{"formula": "MoOCl4", "sg": "I4", "case": "N substituting for O, 1 in 4", "xc": "HSE06+D3(BJ)", "remark": "doubtful: it includes the strain energy of another functional's geometry", "substitution energy [eV]": 4.57}
{"formula": "AgGaTe2 (silver gallium telluride)", "sg": "#160", "case": "S replacing Te (STe) (next to 1 Ag and 3 Ga), substitution level 1/14", "xc": "DFT-PBEsol", "substitution energy [eV]": -0.03}
{"formula": "LiInW2O8 (lithium indium tungsten oxide)", "sg": "#15", "case": "Na replacing Li (NaLi), substitution level 1/4", "xc": "r2SCAN+D3(BJ)-ATM+SOC", "remark": "doubtful: it includes the strain energy of another functional's geometry", "substitution energy [eV]": 0.36}
{"formula": "CoPtZn2 intermetallic", "sg": "#225", "case": "Ga replacing Zn (GaZn), substitution level 1/16", "xc": "DFT-PBEsol", "remark": "doubtful", "substitution energy [eV]": -0.59}
{"formula": "Ba2Zn4In3Sn intermetallic", "sg": "#115", "case": "Au replacing Zn (AuZn) (site 2 of 3), substitution level 1/16", "xc": "DFT-r2SCAN", "substitution energy [eV]": -0.58}
{"formula": "ordered MgIn4.5Ga0.5", "sg": "#123", "case": "Zn replacing Mg (ZnMg), substitution level 1/4", "xc": "MACE-MPA-0 (machine-learned potential)", "substitution energy [eV]": 0.47}
{"formula": "pyrite-type SnO2", "sg": "Pa-3", "case": "Na substituting for Sn, 1 in 8", "xc": "DFT-r2SCAN", "substitution energy [eV]": 7.06}
{"formula": "CdHgTe2", "sg": "P3121", "case": "Li substituting for Hg, 1 in 9", "xc": "DFT-PBEsol", "substitution energy [eV]": -0.74}
{"formula": "γ-MoC", "case": "Ta replacing Mo (TaMo), substitution level 1/18", "xc": "DFT-HSE06", "remark": "doubtful: it includes the strain energy of another functional's geometry", "substitution energy [eV]": -0.25}
{"formula": "ordered Hf0.6Ti0.4Se2", "sg": "#164", "case": "Cl replacing Se (ClSe) (site 3 of 5), substitution level 1/30", "xc": "PET-OMat-S+D3(BJ) (machine-learned potential)", "substitution energy [eV]": -0.89}
{"formula": "Ti4Co7Ge6 (titanium cobalt germanide)", "sg": "#229", "case": "vanadium replacing Ge, substitution level 1/12", "xc": "DFT-PBEsol", "substitution energy [eV]": 1.27}
{"formula": "MgLa2Ir3Ge4", "sg": "C222", "case": "Ga substituting for Ge (site 1 of 3), 1 in 12", "xc": "SevenNet-0 (machine-learned potential)", "substitution energy [eV]": 0.13}
{"formula": "CuBC4N4", "sg": "P-43m", "case": "Br substituting for N, 1 in 16", "xc": "DFT (LDA)", "remark": "doubtful: it includes the strain energy of another functional's geometry", "substitution energy [eV]": 3.47}
{"formula": "TaW3S5Se3", "sg": "P3m1", "case": "Mo substituting for W (site 1 of 3), 1 in 9", "xc": "BEEF-vdW", "remark": "doubtful: it includes the strain energy of another functional's geometry", "substitution energy [eV]": -0.25}
{"formula": "Pt2Al3 intermetallic", "sg": "#164", "case": "Si replacing Pt (SiPt), substitution level 1/18", "xc": "rev-vdW-DF2", "remark": "doubtful: it includes the strain energy of another functional's geometry", "substitution energy [eV]": 3.41}
{"formula": "Ga2In2P3As", "sg": "#38", "case": "Ti replacing In (TiIn), substitution level 1/8", "xc": "DFT-HSE06", "remark": "doubtful: it includes the strain energy of another functional's geometry", "substitution energy [eV]": -0.38}
{"formula": "NiAs-type TiS", "case": "Ag replacing Ti (AgTi), substitution level 1/18", "xc": "r2SCAN+SOC", "substitution energy [eV]": 3.16}
{"formula": "hcp Y", "sg": "#194", "case": "substitutional Zr (ZrY), substitution level 1/36", "xc": "r2SCAN+rVV10+SOC", "substitution energy [eV]": 0.42}
{"formula": "Sr2AlNbO6", "sg": "Fm-3m", "case": "Pb substituting for Al, 1 in 4", "xc": "MS-B86bl", "remark": "doubtful: it includes the strain energy of another functional's geometry", "substitution energy [eV]": 8.72}
{"formula": "Y2Cu3Zn4Al", "sg": "P-4m2", "case": "Si substituting for Al, 1 in 4", "xc": "DFT-r2SCAN", "substitution energy [eV]": -0.03}
{"formula": "Zr2Se", "sg": "P63/mmc", "case": "Te substituting for Se, 1 in 8", "xc": "DFT-PBEsol", "substitution energy [eV]": 1.31}
{"formula": "C15 Co2Zr", "case": "La replacing Zr (LaZr), substitution level 1/8", "xc": "DFT-PBEsol", "substitution energy [eV]": 1.41}
{"formula": "VMo3S6Se2", "sg": "#44", "case": "As replacing Se (As_Se), substitution level 1/4", "xc": "SevenNet-l3i5 (machine-learned potential)", "remark": "doubtful: it includes the strain energy of another functional's geometry", "substitution energy [eV]": 0.85}
{"formula": "CaLa3Ti4O12", "sg": "Pm", "case": "S substituting for O (site 7 of 8), 1 in 24", "xc": "SevenNet-0 (machine-learned potential)", "substitution energy [eV]": 3.73}
{"formula": "Ruddlesden-Popper Ba2ZrO4", "sg": "I4/mmm", "case": "Ta substituting for Ba, 1 in 10", "xc": "SOGGA", "remark": "doubtful: it includes the strain energy of another functional's geometry", "substitution energy [eV]": 5.67}
{"formula": "AlBP2", "sg": "Pmn21", "case": "In substituting for Al, 1 in 8", "xc": "DFT (LDA)", "remark": "doubtful: it includes the strain energy of another functional's geometry", "substitution energy [eV]": 1.23}
{"formula": "Ti2WC2 (titanium tungsten carbide)", "sg": "#160", "case": "Hf replacing Ti (HfTi) (3-fold site), substitution level 1/14", "xc": "DFT-r2SCAN", "substitution energy [eV]": 0.24}
{"formula": "Co2AlSi2 (cobalt aluminum silicide)", "sg": "#164", "case": "Sc replacing Al (ScAl), substitution level 1/9", "xc": "PET-OMat-S (machine-learned potential)", "substitution energy [eV]": 0.39}
{"formula": "Ga2NAs", "sg": "#6", "case": "C replacing N (CN) (site 3 of 3), substitution level 1/6", "xc": "DFT-r2SCAN", "substitution energy [eV]": 1.21}
{"formula": "BaTiO3", "sg": "Amm2", "case": "Lu substituting for Ba, 1 in 8", "xc": "DFT-r2SCAN", "substitution energy [eV]": 0.42}
{"formula": "Nb3Se4", "sg": "P63/m", "case": "Te substituting for Se (6-fold site), 1 in 24", "xc": "DFT-r2SCAN", "substitution energy [eV]": 1.28}
{"formula": "Sr3Ga3Ge2TaO14", "sg": "P321", "case": "Si substituting for Ga, 1 in 6", "xc": "DFT-HSE06", "remark": "doubtful: it includes the strain energy of another functional's geometry", "substitution energy [eV]": -0.22}